Simulation summary

SiO2(101) (α-cristobalite, single SiOH: 4.9 nm⁻²), C atom (in C9H24N3O3Zr; bonded to H, N, C and O) of the adsorbed product of the step O-Zr(NEtMe)3* + O3 → O-Zr(NEtMe)2(NMeCHMe-OOOH)* (earlier: Zr(NEtMe)4 binds at O-H and loses NEtMe as HNEtMe), coverage 0.61 × 10¹⁴ cm⁻²
functional: r2SCAN ΔSCF on r2SCAN+rVV10 geometries
remark: not checked against measurements; the product may have lower forms
core-level C 1s binding-energy shift (relative to C bonded to 2 H, N and C in gaseous Zr(NEtMe)4): 1.23 eV
initial-state part of the C 1s shift (relative to C bonded to 2 H, N and C in gaseous Zr(NEtMe)4): 2.16 eV
final-state (screening) part of the C 1s shift (relative to C bonded to 2 H, N and C in gaseous Zr(NEtMe)4): -0.93 eV